Simulation summary

- MnLa2C2 in I4/mmm: PBEsol ΔHf 0.06 eV per atom